First-principles data

According to perturbation theory for the dielectric response (r2SCAN), AgRbTe (space group P4/nmm) has an electronic permittivity behind the polarons of 5.87.
At the perturbation theory for the dielectric response (r2SCAN) level, CsTe$_{2}$Y (space group R-3m) shows an electronic permittivity behind the polarons of 5.83.